DFT results

Task: estimate the DFT (r2SCAN) result for an O vacancy with added NH near the interface of amorphous Al2O3 on ZnO(11-20) (0.5 Å into the amorphous Al2O3 from interface 1) (remark: one site in one model; a lower structure may be missing; not checked against measurements).
Answer: binding energy (positive if bound) relative to a free NH radical, Fermi level at mid-gap of ZnO 2.40 eV and binding energy (bound if positive) w.r.t. the free NH radical, n-type limit with EF at the CBM of ZnO 3.64 eV

Q: What does HISS give for V_O with NH added, near the amorphous HfO2/amorphous InGaZn4O7 interface (0.6 Å into the amorphous InGaZn4O7 from interface 1) (remark: one site in one model; a nearby site is lower; a lower state of another sort isn't counted; includes a wider rearrangement of the stack; a lower structure may be missing; the passivant doesn't stay bonded at the defect; an unsure charge correction; its depth differs with its charge; not checked against measurements)?
A: The Eb vs. free NH radical (EF = E_VBM of a-InGaZn4O7, positive if bound) is 12.28 eV and the NH binding energy referenced to the isolated radical (Fermi level at the center of the amorphous InGaZn4O7 bandgap, positive if favorable) is 5.49 eV.

Task: estimate the HISS result for an O vacancy with added NH near the interface of SiO2 on the polar faces of 4H-SiC (0.7 Å into the amorphous SiO2 from interface 2, the C face, (000-1), of 4H-SiC against SiO2) (remark: one site in one model; its rebonding leaves an atom further out short of a bond; not checked against measurements).
Answer: binding energy (positive if bound) relative to a free NH radical, charge -1 before and after 4.69 eV